Simulation summary

α-quartz silica, complex of a hafnium dopant on a silicon site and an interstitial sodium atom, charge 0, spin 1/2, about C1 symmetry, nucleus: Na with 6 O at 2.12 to 2.47 Å, part of the defect, 3.2 Å from the atom with the most spin by DD-PBE0 on HSE06 geometries (remark: this charge is never the stable one; the isotropic part lacks core polarization) → isotropic hyperfine constant A_iso of ²³Na 12.6 MHz, b(²³Na) [A∥ = a + 2b] 0.56 MHz
rock-salt magnesium oxide, complex of a lithium dopant on a magnesium site and a sodium dopant on a magnesium site, charge -1, spin 1/2, about Cs symmetry, nucleus: Na with 6 O at 2.20 to 2.26 Å, part of the defect, 2.26 Å from the atom with the most spin by HSE06 hybrid DFT (remark: HSE06, which gave the structure, may spread the hole too far; the isotropic part lacks core polarization) → isotropic hyperfine constant A_iso of ²³Na -7.53 MHz, b(²³Na) [A∥ = a + 2b] 2.53 MHz